Compound, Space group, Theory, Average DOS within approximately ±0.4 eV of the Fermi level [states/eV per atom]
C2CuSbSc4, "P-6m2, #187", mBEEF, 0.471
Ca3Cu4Ga4, "I-43m, #217", DFT (r2SCAN), 0.420